Computed values

1. NbPt3 (space group Pm-3m): DFT (r2SCAN) density of states N(E) averaged over approximately E_F ± 0.2 eV 1.292 states/eV per atom, mean magnitude of the group velocity on the Fermi surface 2.613 10⁵ m/s, G_Hill 77.55 GPa, Young's modulus (Voigt–Reuss–Hill average) 212.2 GPa, C11 362.1 GPa, C12 222.1 GPa
2. La2ScNb (space group Pmm2): DFT (LDA) density of states N(E) averaged over approximately E_F ± 0.2 eV 1.337 states/eV per atom
3. B2 FeAl: DFT-PBEsol density of states N(E) averaged over approximately E_F ± 0.2 eV 1.079 states/eV per atom, mean magnitude of the group velocity on the Fermi surface 3.180 10⁵ m/s, spin polarisation of the electronic states near the Fermi level -73.54 %, G_Hill 107.8 GPa, Young's modulus (Voigt–Reuss–Hill average) 272.3 GPa, C11 276.4 GPa [lab value: Young's modulus 261 GPa (B2)]
4. α-NiS (space group P63/mmc), +2% biaxial strain in the (0001) plane, other dimensions held: DFT (LDA) density of states N(E) averaged over approximately E_F ± 0.2 eV 0.631 states/eV per atom, mean magnitude of the group velocity on the Fermi surface 3.685 10⁵ m/s, strain energy per atom 11.18 meV atom⁻¹
5. Nb3MoCrN5 (space group P3m1), at 3 GPa: DFT-PBEsol density of states N(E) averaged over approximately E_F ± 0.2 eV 0.440 states/eV per atom
6. CrMoN2 (space group Pmm2): DFT-PBE density of states N(E) averaged over approximately E_F ± 0.2 eV 0.655 states/eV per atom, mean magnitude of the group velocity on the Fermi surface 3.377 10⁵ m/s
7. Ru3RhN (space group Pm-3m): DFT (LDA) (remark: doubtful) density of states N(E) averaged over approximately E_F ± 0.2 eV 0.956 states/eV per atom
8. PdS2 (space group P-3m1), at 3 GPa: DFT (LDA) density of states N(E) averaged over approximately E_F ± 0.2 eV 0.346 states/eV per atom
9. CoNiSn2 (space group Pmm2): DFT (LDA) density of states N(E) averaged over approximately E_F ± 0.2 eV 0.634 states/eV per atom, mean magnitude of the group velocity on the Fermi surface 2.890 10⁵ m/s, spin polarisation of the electronic states near the Fermi level -43.52 %, maximum site-projected spin moment 0.343 μ_B
10. ZnSiN2 (space group P-6m2), at 12 GPa: PBE+D4 density of states N(E) averaged over approximately E_F ± 0.2 eV 0.252 states/eV per atom, mean magnitude of the group velocity on the Fermi surface 5.431 10⁵ m/s
11. Sc2Ga2As3N (space group I4/mmm): DFT-PBEsol density of states N(E) averaged over approximately E_F ± 0.2 eV 0.191 states/eV per atom, G_Hill 53.93 GPa, Young's modulus (Voigt–Reuss–Hill average) 136.6 GPa, C11 211.3 GPa, C12 52.90 GPa, C13 39.48 GPa
12. CdSnN2 (space group R3m): r²SCAN+rVV10 density of states N(E) averaged over approximately E_F ± 0.2 eV 0.144 states/eV per atom
13. TiTa2NbN4 (space group P2/m), at 1.5 GPa: DFT-PBE density of states N(E) averaged over approximately E_F ± 0.2 eV 0.432 states/eV per atom
14. WHfS4 (space group P-6m2): DFT-PBE (remark: doubtful) density of states N(E) averaged over approximately E_F ± 0.2 eV 0.143 states/eV per atom
15. Se (space group C2/m): r²SCAN+D3(BJ) (remark: doubtful) density of states N(E) averaged over approximately E_F ± 0.2 eV 0.149 states/eV per atom
16. ordered Hf0.5Ti0.5GeSi (space group F222): rev-vdW-DF2 density of states N(E) averaged over approximately E_F ± 0.2 eV 0.349 states/eV per atom